Simulation summary

formula  system  functional  remark  result
bare Rh(111)  band of the O-H stretch of OH bonded to three Rh (one mode per cell) at the reacting site after the step H2O → OH* + H* (H2O dissociates at a bond to H), 1.0 nm² cell  rev-vdW-DF2  the product may have lower forms  mean length of the stretching bonds 0.975 Å
CH3* → CH2* + H* over Ni/Si-terminated NiSi(111) already carrying 5.2 CH3/nm²  lateral cell area: 1.16 nm²  harmonic transition-state theory on RPBE//rev-vdW-DF2  the layer rearranges into a higher form than its reference, and a lower one may exist  log10 of the backward rate constant in s⁻¹ (300 °C, per site at unit coverages) 9.7